Computed values

Q: What does PBEsol give for Ga2MoNaF6 [Fm-3m]?
A: The mean atomic volume is 15 Å3/atom.

Q: What does HISS give for Al3Te2Se [C2/m]?
A: The mean atomic volume is 23 Å3/atom.